| Compound | Symmetry | Method | Formation energy [eV/atom] |
|---|---|---|---|
| hexagonal BaFeO3 | P6_3mc, #186 | r²SCAN+U | -2.19 |